GaAlAs2 (P-4m2) doped with silicon to 3.4×10²⁰ cm⁻³ (3.12% of the aluminum sites) (ordered alloy, periodic array of neutral dopants, at the undoped r2SCAN lattice, no spin-orbit coupling) was studied in TASK on r²SCAN geometries (remark: the same calculation in HSE06 missed its lab check), where its optical effective mass for the same electron doping modeled by a rigid Fermi-level shift in the undoped host equals 0.281 m0 and its bare plasma energy for the same number of electrons in the rigid bands of the undoped host equals 1.30 eV. A top Hf atom (originally bonded to 4 O and 3 Cl) carrying 4 OiPr (the surface has 4 Cl fewer) on chlorinated monoclinic HfO2(-111) surface at a Cl coverage of 9.2 nm⁻² (1.31 nm² cell) was studied in r²SCAN+rVV10 (remark: a state may be metastable; includes the strain of a crowded layer), where its QTAIM charge of the Hf atom equals 2.67 e, its Σq_Bader over the ligands equals -2.59 e, its outward relaxation of the Hf atom equals 2.71 Å, its bond length from the Hf atom to its nearest bonded surface atom equals 2.16 Å and its number of bonds still linking the Hf atom to the surface equals 1. Sc on Ga's site next to a vacancy of Ga in wurtzite GaN (space group P63mc) (charge -1, spin 1, about Cs symmetry, nucleus: Sc with 4 N at 1.97 to 2.16 Å, part of the defect, 4.56 Å from the atom with the most spin) was studied in hybrid DFT (HSE06) (remark: transition-metal guests' couplings missed their lab check), where its isotropic component of the ⁴⁵Sc hyperfine interaction equals -0.57 MHz and its axial ⁴⁵Sc HFC parameter b (A∥ = A_iso + 2b) equals 0.59 MHz. the reaction Al(CH3)3* → Al(CH3)2* + CH3* on Al-terminated Al3Ti(110) precovered with 15.0 F per nm² (1.4 nm² cell) was studied in optB88-vdW//rev-vdW-DF2 (remark: the same calculation in rev-vdW-DF2 missed its lab check on clean surfaces' barriers; the surface itself rearranges; the layer rearranges into a lower form than its reference; the layer has a lower arrangement that the search missed; the saddle has no imaginary mode on a rigid slab; may include a further rebuilding of the surface; the saddle is mainly another motion than the bond's breaking), where its reverse barrier height, Eb,rev, from products at infinite separation on the surface equals 2.25 eV.